{"compound": "amorphous Al2O3 with 7.2 F per nm²", "system": "ligand transfer F* + SiCl3(CH3) → Cl* + SiFCl2(CH3), which hands Cl to a top Al atom (originally bonded to 2 O and 2 F), 1.11 nm² cell", "method": "ωB97M-V//r2SCAN+rVV10", "remark": "not checked against measurements; one patch of a glass that a learned potential made; the surface is metastable, as it has a lower form", "E_ads of the reactant prior to reaction (more negative = stronger binding) [eV]": -0.73, "reaction energy ΔE = E(separated products) − E(separated reactants) [eV]": -0.30, "reaction energy with products still adsorbed, relative to the separated reactants [eV]": -0.80, "desorption energy (E_des) of the gas-phase product [eV]": 0.50}